DFT results

According to rev-vdW-DF2, CH$_{2}$CH adsorbed on the Si-terminated HfSi(210) surface (b < c < a) has a shortest bond from adsorbate C to surface Si of 1.90 Å, a shortest bond from adsorbate C to surface Hf of 2.34 Å, a shortest bond from adsorbate H to surface Hf of 2.18 Å, a longest C-H bond length within the adsorbate of 1.14 Å and a C-C bond length within the adsorbate of 1.45 Å. According to rev-vdW-DF2, CH$_{2}$/CH$_{3}$-covered tetragonal MoSi$_{2}$(112) (Si-terminated, 6.5 CH$_{3}$/nm²) (1.24 nm² cell) (remark: the surface itself rearranges; the layer has a lower arrangement that the search missed; may include a further rebuilding of the surface) has a shortest bond from adsorbate C to surface Si of 1.88 Å, a shortest bond from adsorbate C to surface Mo of 2.51 Å, a shortest bond from adsorbate H to surface Mo of 2.02 Å and a longest C-H bond length within the adsorbate of 1.18 Å. At the rev-vdW-DF2 level, atomic carbon adsorbed on the Si-terminated (10$\bar{1}$2) surface of TaSi$_{2}$ with 5.9 preadsorbed oxygen atoms per nm² (1.53 nm² cell) (remark: the surface itself rearranges) shows a shortest bond from adsorbate C to surface Si of 1.82 Å and a shortest bond from adsorbate C to surface Ta of 2.34 Å. At the rev-vdW-DF2 level, CH$_{3}$C(CH$_{2}$)NCCH$_{3}$ on Co/Si-terminated CoSi$_{2}$(110) (remark: the surface itself rearranges) shows a shortest bond from adsorbate C to surface Si of 1.91 Å, a shortest bond from adsorbate N to surface Co of 2.08 Å, a longest C-C bond length within the adsorbate of 1.52 Å and a longest C-N bond length within the adsorbate of 1.47 Å.